{"compound": "AgCuGa2Te2S2", "space_group": "C2", "method": "PBE0", "volume [A^3/atom]": 24.2}
{"compound": "ZnSiSe3", "space_group": "R-3", "method": "rVV10", "ΔHf [eV atom⁻¹]": -0.31}
{"compound": "NbWSSe3", "space_group": "P3m1", "system": "under 4 GPa pressure", "method": "rVV10", "density of states within about 0.2 eV of the Fermi energy [states/eV per atom]": 0.485}
{"compound": "ScGaAlN3", "space_group": "I4mm", "system": "-0.8% uniaxial strain along [001]", "method": "r2SCAN meta-GGA", "E_strained − E_unstrained [meV/atom]": 0.582, "uniaxial stress (tension positive) [GPa]": -2.250}
{"compound": "zirconium(IV) chloride (ZrCl4)", "space_group": "I-42m", "system": "under 4 GPa pressure", "method": "DFT-LDA", "min. optical phonon freq. at Γ (imag. as negative) [cm⁻¹]": 77.59}
{"compound": "RbZnP", "space_group": "P6_3/mmc", "method": "DFT-LDA", "ΔHf [eV atom⁻¹]": -0.46}
{"compound": "magnesium germanium diarsenide (MgGeAs2)", "space_group": "Pna2_1", "method": "GGA-PBEsol", "min. optical phonon freq. at Γ (imag. as negative) [cm⁻¹]": 49.16}
{"compound": "ordered Ba0.8Ca0.2Te", "space_group": "R-3m", "method": "r2SCANh", "computed bandgap [eV]": 2.36}
{"compound": "Pb4SnS5", "space_group": "R-3m", "system": "cell parameters taken from Pb4SnSe5", "method": "LAK", "computed direct band gap [eV]": 1.075}
{"compound": "KNa2ZnH5", "space_group": "Immm", "method": "r2SCAN meta-GGA", "hole conductivity effective mass (directional harmonic mean) [m_0]": 0.519}
{"compound": "distrontium stannate (Sr2SnO4)", "space_group": "Pbam", "method": "r2SCAN meta-GGA", "frequency of the highest optical mode at Γ in the computed cell [cm⁻¹]": 603.6}
{"compound": "Zr2Fe2Al", "space_group": "Immm", "system": "uniaxially strained by -1.5% along [100]", "method": "v2-sregTM", "density of states within about 0.2 eV of the Fermi energy [states/eV per atom]": 0.716}
{"compound": "Fe2CoPt2Ni", "space_group": "P4mm", "method": "MACE-MPA-0 (machine-learned potential)", "volume [A^3/atom]": 13.2}
{"compound": "ZrZnAg2", "space_group": "I-4m2", "method": "r2SCAN meta-GGA", "volume [A^3/atom]": 17.5}
{"compound": "ScGa2Al2N5", "space_group": "R3m", "method": "GGA-PBEsol", "min. optical phonon freq. at Γ (imag. as negative) [cm⁻¹]": 62.62}
{"compound": "CsMnSe2", "space_group": "I-4m2", "method": "PET-OMat-S (machine-learned potential)", "ΔHf [eV atom⁻¹]": -0.71}
{"compound": "YGa2AlN4", "space_group": "Pm", "method": "DFT-LDA", "volume [A^3/atom]": 12.4}
{"compound": "LiNbO3-type magnesium metatitanate", "system": "uniaxially strained by -1.5% along [0001]", "method": "GGA-PBEsol", "min. optical phonon freq. at Γ (imag. as negative) [cm⁻¹]": 242.8, "orientation-averaged phonon thermal conductivity at 300 K [W/mK]": 12.02, "lattice thermal conductivity κ⊥ (normal to c) at 300 K [W/mK]": 12.22, "κL along the c axis at 300 K [W/mK]": 11.62, "directionally averaged lattice thermal conductivity at 300 K without isotope scattering [W/mK]": 12.15, "experimental value": "unstrained MgTiO3 (R-3): thermal conductivity = 7.53 W/(m K) (commercial dielectric ceramic grade), thermal conductivity = 6.7 W/(m K) (ceramic, 298 K, 1.7% porosity)"}
{"compound": "Al3B2NP4", "space_group": "R3m", "method": "HISS", "computed bandgap [eV]": 1.10}
{"compound": "Ba2Cd2As2O", "space_group": "I4/mmm", "method": "GGA-PBEsol", "density ρ [g/cm³]": 6.313, "mean nearest-neighbor separation [Å]": 2.597, "lattice constant a [Å]": 4.629, "unit-cell parameter c [Å]": 16.33, "average distance from the Cd site to its 2 nearest neighbors [Å]": 2.315}
{"compound": "La3CuSnSe7", "space_group": "P63", "system": "-4.5% uniaxial strain along [11-20]", "method": "r2SCAN meta-GGA", "volume [A^3/atom]": 26.6}
{"compound": "Zr6CdAg", "space_group": "Pm-3", "method": "r2SCAN meta-GGA", "ΔHf [eV atom⁻¹]": -0.06}
{"compound": "B3N2As", "space_group": "P3m1", "method": "GGA-PBEsol", "density of states within about 0.2 eV of the Fermi energy [states/eV per atom]": 0.104, "direction-averaged Drude plasma frequency [eV]": 4.540, "ab-plane unscreened plasma frequency [eV]": 4.902, "intraband plasma frequency ωp (E ∥ c) [eV]": 3.711, "⟨ρλ⟩ (orientational average) [10⁻¹⁶ Ω m²]": 19.34, "resistivity–mean free path product in the basal plane [10⁻¹⁶ Ω m²]": 17.15}
{"compound": "SrPbN2", "space_group": "I-42d", "method": "WC", "min. optical phonon freq. at Γ (imag. as negative) [cm⁻¹]": 99.78}
{"compound": "InAu2Sb", "space_group": "Pmmm", "method": "GGA-PBEsol", "remark": "without LO-TO splitting", "maximum zone-center phonon frequency (no LO-TO splitting) [cm⁻¹]": 136}
{"compound": "Ag2MnZrSe4", "space_group": "Fmm2", "method": "optPBE-vdW", "ΔHf [eV atom⁻¹]": -0.56}
{"compound": "SnSeTe", "space_group": "P-3m1", "system": "cell parameters taken from TiSeTe", "method": "HSE06 hybrid DFT", "computed bandgap [eV]": 0.00}
{"compound": "Cs3KAuI2Cl", "space_group": "Pm", "method": "AK13", "computed bandgap [eV]": 5.23}
{"compound": "ordered W0.5Mo1.5Ta", "space_group": "Cmm2", "method": "LDA (VWN)", "computed bandgap [eV]": 0.00}
{"compound": "K3F2Br", "space_group": "Immm", "system": "uniaxially strained by +4.5% along [100]", "method": "GGA-PBEsol", "volume [A^3/atom]": 25.4}
{"compound": "YC", "space_group": "R-3m", "method": "OFR2", "volume [A^3/atom]": 16.4}
{"compound": "TaW5Mo2", "space_group": "I4/mmm", "method": "GGA-PBEsol", "volume [A^3/atom]": 15.8}